Calculations on an O atom (bonded to 1 In, 1 Ga and 1 Zn; 3.20 Å from the defect) at an O vacancy (charge 0; the missing O was bonded to 1 Ga and 2 Zn; nearest metals Zn at 1.4 Å, Zn at 1.6 Å, Ga at 1.6 Å, Zn at 3.5 Å and Ga at 3.6 Å) in low-density amorphous structure of InGaZnO4 at 5.24 grams per cubic centimetre with LAK on r2SCAN geometries (remark: such values missed their lab check; a learned potential made the glass) yield a ¹⁷O C_Q of 4.84 MHz.
With transition-state theory on optB88-vdW//r2SCAN+rVV10, we obtain for the reaction O-H* + Zr(NMe2)4 → O-Zr(NMe2)3* + HNMe2 (Zr(NMe2)4 = tetrakis(dimethylamido)zirconium) at a full inhibitor layer of bis(dimethylamino)dimethylsilane (bound by SiMe2(NMe2)2 + H* → SiC4H12N* + C2H7N; 2.1 per nm²), less one molecule per cell, on amorphous SiO2 with 4.1 OH per nm² (1.45 nm² cell, gas at 10 Pa) (remark: not checked against measurements; an upper limit; one patch of a glass that a learned potential made; the reference layer relaxed to a lower form; the slab has a lower form; with estimated vibrations) a kB T² d ln k_des/dT for the gaseous product at 250 °C of 0.62 eV, a lg(k_des/s⁻¹) for gaseous product desorption, T = 250 °C of 11.4 and a base-10 logarithm of the reactive sticking coefficient, 250 °C of 0.0.
Calculations on B2_ad → 2 B_ad on Ru(10-15) with harmonic transition-state theory on optB88-vdW//rev-vdW-DF2 (remark: the same calculation in rev-vdW-DF2 missed its lab check on barriers) yield a log10(k1/s⁻¹), forward step, T = 200 °C of 8.4, a log10(k1/s⁻¹), forward step, T = 300 °C of 9.3, a log10(k1/s⁻¹), forward step, T = 400 °C of 9.9 and a log₁₀(k_−1/s⁻¹), reverse step, per site with θ = 1 for each reacting adsorbate, T = 300 °C of 2.4.
Calculations on the band of the scissor of SiH2 bonded to two Si (2 modes per cell) at the reacting site before the step H* + H* → H2(g) (with one atom from each of two neighbouring top atoms that aren't dimerised (SiH-H and SiH-H); each site atom also has an outer H) on (2×1) phase of H-covered Si(001) (in-plane cell area of 2.4 nm²) with r2SCAN+rVV10 (remark: not checked against measurements; this method's intensities are noisy on Si and Ge, and weak ones by twofold or more) yield an out-of-plane IR intensity per cell of 25 km/mol.